ZrSiO4(110) surface [#141], 7.0 Å film by GGA-PBE → electron affinity 3.58 eV
PbCl2-type ThS2(001) surface, 4.3 Å film by r²SCAN+D3(BJ) → electron affinity 3.63 eV